Simulation summary

alpha-PbO2-type SnO2 (space group Pbcn), (001) slab, slab thickness = 7.9 Å
functional: DFT-r2SCAN
electron affinity χ: 6.39 eV
experiment: SnO2 (P42/mnm): electron affinity 4.8 eV